First-principles data

Q: What does PBEsol on HSE06 geometries give for the V_C-P_Si complex in zinc-blende silicon carbide (3C polytype, charge +2, spin 1/2, about C3v symmetry, nucleus: C with 4 Si at 1.84 to 1.91 Å, 4.87 Å from the atom with the most spin, mean of 3 alike)?
A: The isotropic ¹³C hyperfine coupling a is 6.58 MHz, the axial ¹³C hyperfine coupling b (A∥ = a + 2b) is 3.27 MHz and the net spin on the atom (in its Voronoi cell) is 0.031 electrons.

Task: estimate the DD-PBE0 on HSE06 geometries result for N on C's site next to S on C's site in C [Fd-3m] (charge +2, spin 1/2, about C3v symmetry, nucleus: C with 4 C at 1.52 to 1.55 Å, 4.26 Å from the atom with the most spin, mean of 3 alike).
Answer: isotropic ¹³C hyperfine coupling a 15.6 MHz, axial ¹³C hyperfine coupling b (A∥ = a + 2b) 2.21 MHz and net spin on the atom (in its Voronoi cell) 0.019 electrons